{"formula": "SbZnZr2", "sg": "P21/m, monoclinic", "xc": "DFT-r2SCAN", "reflectivity (450 nm) [%]": 44, "reflectivity (550 nm) [%]": 45, "reflectivity (633 nm) [%]": 45, "reflectivity (650 nm) [%]": 45}